First-principles data

wurtzite AlN [P63mc, No. 186], scandium on the aluminum site paired with calcium on the aluminum site (ScAl–CaAl), q = 0, S = 1/2, approximately C1 symmetry by DD-PBE0 on HSE06 geometries -> net spin magnetization summed over all Al sites 0.00 electrons, net spin magnetization summed over all Ca sites 0.05 electrons, net spin magnetization summed over all N sites 0.96 electrons, net spin magnetization summed over all Sc sites 0.00 electrons
α-Al2O3 [R-3c], C on O's site next to F on O's site, charge 0, spin 1/2, about C1 symmetry by DD-PBE0 on HSE06 geometries -> net spin magnetization summed over all Al sites 0.11 electrons, net spin magnetization summed over all C sites 0.74 electrons, net spin magnetization summed over all F sites 0.00 electrons, net spin magnetization summed over all O sites 0.15 electrons